Computed values

Crystal, Space group, Theory, Result
tetragonal ZrNi15Si4, P4/mmm, r2SCAN, plasma frequency 1.83 eV; RMS Fermi velocity 1.62 ×10⁵ m/s; ρλ 28.0 ×10⁻¹⁶ Ω m²; smallest intraband plasma frequency 1.22 eV; plasma frequency along the direction where it is highest 2.06 eV; resistivity–mean free path product along the best axis 23.0 ×10⁻¹⁶ Ω m²
monoclinic Pt5Ge2, C2/c, r2SCAN, plasma frequency 3.38 eV; RMS Fermi velocity 4.23 ×10⁵ m/s; ρλ 19.6 ×10⁻¹⁶ Ω m²; smallest intraband plasma frequency 3.09 eV; plasma frequency along the direction where it is highest 3.79 eV; resistivity–mean free path product along the best axis 16.2 ×10⁻¹⁶ Ω m²
triclinic Mn3O5F, P-1, r2SCAN+U, plasma frequency 1.52 eV; RMS Fermi velocity 2.59 ×10⁵ m/s; ρλ 58.8 ×10⁻¹⁶ Ω m²; smallest intraband plasma frequency 1.20 eV; plasma frequency along the direction where it is highest 1.74 eV; resistivity–mean free path product along the best axis 43.1 ×10⁻¹⁶ Ω m²
BaMg2RuGa, P4/mmm, r2SCAN, plasma frequency 3.65 eV; RMS Fermi velocity 5.58 ×10⁵ m/s; ρλ 22.5 ×10⁻¹⁶ Ω m²; smallest intraband plasma frequency 3.28 eV; plasma frequency along the direction where it is highest 4.30 eV; resistivity–mean free path product along the best axis 16.5 ×10⁻¹⁶ Ω m²
orthorhombic Ni2InAs, Pbcm, r2SCAN, plasma frequency 4.46 eV; RMS Fermi velocity 4.48 ×10⁵ m/s; ρλ 12.6 ×10⁻¹⁶ Ω m²; smallest intraband plasma frequency 4.09 eV; plasma frequency along the direction where it is highest 5.07 eV; resistivity–mean free path product along the best axis 9.79 ×10⁻¹⁶ Ω m²
half-Heusler NbCoSb, F-43m, r2SCAN, plasma frequency 3.02 eV; RMS Fermi velocity 2.21 ×10⁵ m/s; ρλ 14.2 ×10⁻¹⁶ Ω m²; charge-current spin polarization P_j 96 %
Nb2Fe3Ge, P63/mmc, r2SCAN, plasma frequency 1.86 eV; RMS Fermi velocity 1.58 ×10⁵ m/s; ρλ 24.8 ×10⁻¹⁶ Ω m²; smallest intraband plasma frequency 1.82 eV; plasma frequency along the direction where it is highest 1.87 eV; resistivity–mean free path product along the best axis 23.6 ×10⁻¹⁶ Ω m²
monoclinic YAg4Zn, C2/m, r2SCAN, plasma frequency 3.85 eV; RMS Fermi velocity 5.47 ×10⁵ m/s; ρλ 19.5 ×10⁻¹⁶ Ω m²; smallest intraband plasma frequency 3.30 eV; plasma frequency along the direction where it is highest 4.29 eV; resistivity–mean free path product along the best axis 16.5 ×10⁻¹⁶ Ω m²
YScMg4Zn2, P-4m2, r2SCAN, plasma frequency 4.59 eV; RMS Fermi velocity 6.29 ×10⁵ m/s; ρλ 15.2 ×10⁻¹⁶ Ω m²; smallest intraband plasma frequency 4.57 eV; plasma frequency along the direction where it is highest 4.61 eV; resistivity–mean free path product along the best axis 15.2 ×10⁻¹⁶ Ω m²
Nb5B2P, I4/mcm, r2SCAN, plasma frequency 3.22 eV; RMS Fermi velocity 5.06 ×10⁵ m/s; ρλ 25.6 ×10⁻¹⁶ Ω m²; smallest intraband plasma frequency 3.21 eV; plasma frequency along the direction where it is highest 3.22 eV; resistivity–mean free path product along the best axis 24.6 ×10⁻¹⁶ Ω m²
tetragonal Sr5Pb3, I4/mcm, r2SCAN, plasma frequency 0.63 eV; RMS Fermi velocity 1.83 ×10⁵ m/s; ρλ 279 ×10⁻¹⁶ Ω m²; smallest intraband plasma frequency 0.60 eV; plasma frequency along the direction where it is highest 0.69 eV; resistivity–mean free path product along the best axis 248 ×10⁻¹⁶ Ω m²
orthorhombic Zr3NiGe2, Pnma, r2SCAN, plasma frequency 2.23 eV; RMS Fermi velocity 2.56 ×10⁵ m/s; ρλ 27.9 ×10⁻¹⁶ Ω m²; smallest intraband plasma frequency 1.76 eV; plasma frequency along the direction where it is highest 2.76 eV; resistivity–mean free path product along the best axis 19.8 ×10⁻¹⁶ Ω m²
ZrZn7, P4/mmm, r2SCAN, plasma frequency 5.51 eV; RMS Fermi velocity 7.88 ×10⁵ m/s; ρλ 13.9 ×10⁻¹⁶ Ω m²; smallest intraband plasma frequency 4.57 eV; plasma frequency along the direction where it is highest 5.92 eV; resistivity–mean free path product along the best axis 12.2 ×10⁻¹⁶ Ω m²
GdCuSb2, P4/nmm, r2SCAN, plasma frequency 4.60 eV; RMS Fermi velocity 7.51 ×10⁵ m/s; ρλ 20.6 ×10⁻¹⁶ Ω m²; smallest intraband plasma frequency 2.00 eV; plasma frequency along the direction where it is highest 5.45 eV; resistivity–mean free path product along the best axis 15.4 ×10⁻¹⁶ Ω m²
monoclinic Cu8Zn2Si, C2/m, r2SCAN, plasma frequency 7.26 eV; RMS Fermi velocity 9.48 ×10⁵ m/s; ρλ 9.19 ×10⁻¹⁶ Ω m²; smallest intraband plasma frequency 6.83 eV; plasma frequency along the direction where it is highest 7.47 eV; resistivity–mean free path product along the best axis 8.65 ×10⁻¹⁶ Ω m²
monoclinic Sc8Co2Ru, C2/m, r2SCAN, plasma frequency 2.02 eV; RMS Fermi velocity 1.86 ×10⁵ m/s; ρλ 24.2 ×10⁻¹⁶ Ω m²; smallest intraband plasma frequency 1.71 eV; plasma frequency along the direction where it is highest 2.17 eV; resistivity–mean free path product along the best axis 20.8 ×10⁻¹⁶ Ω m²
VMnPd6, P4/mmm, r2SCAN, plasma frequency 3.50 eV; RMS Fermi velocity 3.23 ×10⁵ m/s; ρλ 14.5 ×10⁻¹⁶ Ω m²; smallest intraband plasma frequency 2.19 eV; plasma frequency along the direction where it is highest 3.99 eV; resistivity–mean free path product along the best axis 11.8 ×10⁻¹⁶ Ω m²
tetragonal UNTe, P4/nmm, r2SCAN, plasma frequency 1.49 eV; RMS Fermi velocity 1.86 ×10⁵ m/s; ρλ 43.0 ×10⁻¹⁶ Ω m²; smallest intraband plasma frequency 0.94 eV; plasma frequency along the direction where it is highest 1.69 eV; resistivity–mean free path product along the best axis 32.9 ×10⁻¹⁶ Ω m²
tetragonal ScZr2GaC, P4/mmm, r2SCAN, plasma frequency 3.73 eV; RMS Fermi velocity 4.73 ×10⁵ m/s; ρλ 16.8 ×10⁻¹⁶ Ω m²; smallest intraband plasma frequency 3.64 eV; plasma frequency along the direction where it is highest 3.91 eV; resistivity–mean free path product along the best axis 15.2 ×10⁻¹⁶ Ω m²
orthorhombic Ti2BC, Cmcm, r2SCAN, plasma frequency 3.73 eV; RMS Fermi velocity 3.93 ×10⁵ m/s; ρλ 14.4 ×10⁻¹⁶ Ω m²; smallest intraband plasma frequency 3.09 eV; plasma frequency along the direction where it is highest 4.56 eV; resistivity–mean free path product along the best axis 9.80 ×10⁻¹⁶ Ω m²
orthorhombic VCr2Ru5, Fmm2, r2SCAN, plasma frequency 4.17 eV; RMS Fermi velocity 3.15 ×10⁵ m/s; ρλ 9.86 ×10⁻¹⁶ Ω m²; smallest intraband plasma frequency 3.63 eV; plasma frequency along the direction where it is highest 4.52 eV; resistivity–mean free path product along the best axis 8.51 ×10⁻¹⁶ Ω m²
Dy2CoGe2, C2/m, r2SCAN, plasma frequency 1.56 eV; RMS Fermi velocity 2.03 ×10⁵ m/s; ρλ 46.1 ×10⁻¹⁶ Ω m²; smallest intraband plasma frequency 1.14 eV; plasma frequency along the direction where it is highest 1.96 eV; resistivity–mean free path product along the best axis 30.4 ×10⁻¹⁶ Ω m²
cubic Mg7Bi, Fm-3m, r2SCAN, plasma frequency 5.83 eV; RMS Fermi velocity 8.79 ×10⁵ m/s; ρλ 13.5 ×10⁻¹⁶ Ω m²
rhombohedral La2ON, R-3m, r2SCAN, plasma frequency 5.08 eV; RMS Fermi velocity 7.75 ×10⁵ m/s; ρλ 15.2 ×10⁻¹⁶ Ω m²; smallest intraband plasma frequency 5.00 eV; plasma frequency along the direction where it is highest 5.25 eV; resistivity–mean free path product along the best axis 14.0 ×10⁻¹⁶ Ω m²
MgFeCoP2, I-4m2, r2SCAN, plasma frequency 3.62 eV; RMS Fermi velocity 4.63 ×10⁵ m/s; ρλ 17.7 ×10⁻¹⁶ Ω m²; smallest intraband plasma frequency 3.56 eV; plasma frequency along the direction where it is highest 3.74 eV; resistivity–mean free path product along the best axis 16.4 ×10⁻¹⁶ Ω m²
Mg8IrAg2, C2/m, r2SCAN, plasma frequency 5.33 eV; RMS Fermi velocity 7.82 ×10⁵ m/s; ρλ 14.2 ×10⁻¹⁶ Ω m²; smallest intraband plasma frequency 4.42 eV; plasma frequency along the direction where it is highest 5.89 eV; resistivity–mean free path product along the best axis 11.6 ×10⁻¹⁶ Ω m²
Ni2Pt9Zn, P4/mmm, r2SCAN, plasma frequency 4.28 eV; RMS Fermi velocity 3.12 ×10⁵ m/s; ρλ 9.30 ×10⁻¹⁶ Ω m²; smallest intraband plasma frequency 3.62 eV; plasma frequency along the direction where it is highest 4.58 eV; resistivity–mean free path product along the best axis 8.13 ×10⁻¹⁶ Ω m²
Sr2ZnAs2, P-6m2, r2SCAN+rVV10, plasma frequency 0.80 eV; RMS Fermi velocity 2.43 ×10⁵ m/s; ρλ 281 ×10⁻¹⁶ Ω m²; smallest intraband plasma frequency 0.25 eV; plasma frequency along the direction where it is highest 0.96 eV; resistivity–mean free path product along the best axis 215 ×10⁻¹⁶ Ω m²
trigonal Y2PI2, P-3m1, r2SCAN+rVV10, plasma frequency 3.11 eV; RMS Fermi velocity 6.40 ×10⁵ m/s; ρλ 32.9 ×10⁻¹⁶ Ω m²; smallest intraband plasma frequency 0.60 eV; plasma frequency along the direction where it is highest 3.79 eV; resistivity–mean free path product along the best axis 22.2 ×10⁻¹⁶ Ω m²
Ag2Ga3Sn, Cmcm, r2SCAN, plasma frequency 5.94 eV; RMS Fermi velocity 8.59 ×10⁵ m/s; ρλ 12.9 ×10⁻¹⁶ Ω m²; smallest intraband plasma frequency 5.02 eV; plasma frequency along the direction where it is highest 6.48 eV; resistivity–mean free path product along the best axis 11.0 ×10⁻¹⁶ Ω m²
tetragonal HfTiPd, I4mm, r2SCAN, plasma frequency 4.53 eV; RMS Fermi velocity 4.90 ×10⁵ m/s; ρλ 12.0 ×10⁻¹⁶ Ω m²; smallest intraband plasma frequency 4.13 eV; plasma frequency along the direction where it is highest 4.72 eV; resistivity–mean free path product along the best axis 11.2 ×10⁻¹⁶ Ω m²
tetragonal Hf2AuZn2, P4/mbm, r2SCAN, plasma frequency 3.01 eV; RMS Fermi velocity 3.56 ×10⁵ m/s; ρλ 20.8 ×10⁻¹⁶ Ω m²; smallest intraband plasma frequency 2.20 eV; plasma frequency along the direction where it is highest 4.17 eV; resistivity–mean free path product along the best axis 11.4 ×10⁻¹⁶ Ω m²